DFT results

formula & space group & case & theory & {011} Wulff area fraction [%] \\
\hline
La$_3$CBi & Pnma, #62 & face: (0 1 1) & r²SCAN & 8 \\